* TiW2AlC2 [P63/mmc]: r2SCAN lowest bare plasma energy over all polarisations 2.73 eV